{"compound": "Hf4SiN3", "space_group": "P6_3/mmc", "method": "r2SCAN", "maximum ρλ over the transport axes [×10⁻¹⁶ Ω m²]": 13.3}
{"compound": "Pt5Ag4", "space_group": "I4/mmm", "method": "r2SCAN", "maximum ρλ over the transport axes [×10⁻¹⁶ Ω m²]": 13.8}
{"compound": "Mg2Pd3Pt", "space_group": "Cmmm", "method": "r2SCAN", "maximum ρλ over the transport axes [×10⁻¹⁶ Ω m²]": 18.1}
{"compound": "YPdIn", "space_group": "Pnma", "method": "r2SCAN", "maximum ρλ over the transport axes [×10⁻¹⁶ Ω m²]": 28.2}
{"compound": "Y3Te2Se", "space_group": "C2/m", "method": "r²SCAN+rVV10", "maximum ρλ over the transport axes [×10⁻¹⁶ Ω m²]": 56.7}
{"compound": "BaMg2Zn6", "space_group": "Immm", "method": "r2SCAN", "maximum ρλ over the transport axes [×10⁻¹⁶ Ω m²]": 20.6}
{"compound": "ScCoIn2", "space_group": "Cmcm", "method": "r2SCAN", "maximum ρλ over the transport axes [×10⁻¹⁶ Ω m²]": 202}
{"compound": "Ti2NbP", "space_group": "Pnma", "method": "r2SCAN", "maximum ρλ over the transport axes [×10⁻¹⁶ Ω m²]": 23.1}
{"compound": "HfNbSi2P2", "space_group": "P4mm", "method": "r2SCAN", "maximum ρλ over the transport axes [×10⁻¹⁶ Ω m²]": 63.0}
{"compound": "Nb2CoRu5B2", "space_group": "P4/mbm", "method": "r2SCAN", "maximum ρλ over the transport axes [×10⁻¹⁶ Ω m²]": 27.7, "current spin polarization [%]": 16}
{"compound": "BaHf2N3", "space_group": "Immm", "method": "r2SCAN", "maximum ρλ over the transport axes [×10⁻¹⁶ Ω m²]": 33.1}
{"compound": "SrMgZn3", "space_group": "P4_2/mmc", "method": "r2SCAN", "maximum ρλ over the transport axes [×10⁻¹⁶ Ω m²]": 15.4}
{"compound": "ordered ZnGa0.5Al0.5", "space_group": "P4/mmm", "method": "r2SCAN", "maximum ρλ over the transport axes [×10⁻¹⁶ Ω m²]": 6.61}
{"compound": "MgAgAl", "space_group": "Pnma", "method": "r2SCAN", "maximum ρλ over the transport axes [×10⁻¹⁶ Ω m²]": 16.5}
{"compound": "Ag2Au7Al2", "space_group": "Imm2", "method": "r2SCAN", "maximum ρλ over the transport axes [×10⁻¹⁶ Ω m²]": 15.6}
{"compound": "Li2AgUSe4", "space_group": "P2/m", "method": "r2SCAN", "maximum ρλ over the transport axes [×10⁻¹⁶ Ω m²]": 92.5}
{"compound": "Ni7GaSb2As2", "space_group": "I4/mmm", "method": "r2SCAN", "maximum ρλ over the transport axes [×10⁻¹⁶ Ω m²]": 64.8}
{"compound": "Y2Pd2In", "space_group": "Immm", "method": "r2SCAN", "maximum ρλ over the transport axes [×10⁻¹⁶ Ω m²]": 31.7}
{"compound": "Sc3Ru4In", "space_group": "R-3m", "method": "r2SCAN", "maximum ρλ over the transport axes [×10⁻¹⁶ Ω m²]": 12.0}
{"compound": "Ni2CoSi", "space_group": "P2_1/m", "method": "r2SCAN", "maximum ρλ over the transport axes [×10⁻¹⁶ Ω m²]": 11.5, "current spin polarization [%]": 66}
{"compound": "Ba12Pt2Ag5", "space_group": "C2/m", "method": "r2SCAN", "maximum ρλ over the transport axes [×10⁻¹⁶ Ω m²]": 62.5}
{"compound": "Au8InGe2", "space_group": "C2/m", "method": "r2SCAN", "maximum ρλ over the transport axes [×10⁻¹⁶ Ω m²]": 17.8}
{"compound": "LaSc2Ag2", "space_group": "P4/mbm", "method": "r2SCAN", "maximum ρλ over the transport axes [×10⁻¹⁶ Ω m²]": 27.3}
{"compound": "Fe2Rh", "space_group": "Cmcm", "method": "r2SCAN", "maximum ρλ over the transport axes [×10⁻¹⁶ Ω m²]": 12.8, "current spin polarization [%]": 69}
{"compound": "WAs2", "space_group": "Cmc21", "method": "r2SCAN", "maximum ρλ over the transport axes [×10⁻¹⁶ Ω m²]": 99.6}
{"compound": "CaPt2Sn", "space_group": "P63/mmc", "method": "r2SCAN", "maximum ρλ over the transport axes [×10⁻¹⁶ Ω m²]": 16.5}
{"compound": "Hf6Sn2P", "space_group": "P-62m", "method": "r2SCAN", "maximum ρλ over the transport axes [×10⁻¹⁶ Ω m²]": 65.3}
{"compound": "NdRe4Si2", "space_group": "Pnnm", "method": "r2SCAN", "maximum ρλ over the transport axes [×10⁻¹⁶ Ω m²]": 89.0}
{"compound": "Pd7InAs2", "space_group": "I4/mmm", "method": "r2SCAN", "maximum ρλ over the transport axes [×10⁻¹⁶ Ω m²]": 17.7}
{"compound": "Rb6VP4", "space_group": "P6_3mc", "method": "r²SCAN+rVV10", "maximum ρλ over the transport axes [×10⁻¹⁶ Ω m²]": 153, "current spin polarization [%]": -100}
{"compound": "CaPt3Si2", "space_group": "C2/m", "method": "r2SCAN", "maximum ρλ over the transport axes [×10⁻¹⁶ Ω m²]": 49.1}
{"compound": "ordered Ba0.5Ca2.5Mg2", "space_group": "P4/mmm", "method": "r2SCAN", "maximum ρλ over the transport axes [×10⁻¹⁶ Ω m²]": 32.5}